We ran a search for hops corrected in HSE06 (with a learned potential, which alone relaxed some or all structures) on GaFeAc₂O₆ [#155] (ion: O, by: vacancy, directions: 1) (remark: here with no correction for the supercell's size) and found that its O vacancy migration barrier along the lowest-energy path (HSE06) is 0.38 eV.
When the (110) surface of SrWO4 [P21/c] is calculated with r²SCAN+rVV10, the IP is 7.5 eV.
We ran r²SCAN on Pb₂₆RbSe₂₆F(110) [#8] and found that its surface energy per unit area is 0.2 J m⁻².
We ran a fit to the RPA's screening (on r²SCAN's bands) on Al₂GaInSb₄ [#121] and found that its inverse screening length μ is 1.14 Å⁻¹.
When ordered W₀.₇₅Mo₀.₂₅C [#194] is calculated with r²SCAN, the net magnetic moment μ is 0.0 μB per atom.
When MoP₂ [#36] is calculated with r²SCAN, the crystallographic density Dx is 5.92 g/cm3, the E_compound − E_competing phases is -21 meV atom⁻¹, the atomization energy per atom is 4.69 eV per atom and the electronic DOS g(EF) is 0.17 per eV per atom.
We ran r²SCAN+rVV10 on Sn₂Ru₈Fe₂Ti₅Si₃(101̄4) [#166] and found that its surface energy per unit area is 3.0 J m⁻².
When α-MnAs [#194] is calculated with r²SCAN, the net magnetic moment μ is 1.8 μB per atom. In the lab, MnAs (P63/mmc) shows a saturation moment per atom of 1.7 μB (NiAs type).